r2SCAN meta-GGA predicts that SrMg11Cu in C2/m has a density of 2.29 g/cm3, an energy relative to competing phases of 30 meV per atom, a cohesive energy of 1.92 eV/atom and an electronic density of states at the Fermi level N(E$_F$) of 0.48 per eV per atom.
DFT (PBEsol) predicts that ordered ScGa$_{0.5}$Al$_{0.5}$ in Fm-3m, cubic has a shear modulus of 39 GPa and a Young's modulus of elasticity of 101 GPa.